Calculated properties

At the r2SCAN+D3(BJ) level, NbOIBr in P1 shows an average nearest-neighbor distance around I (CN = 2) of 2.830 Å.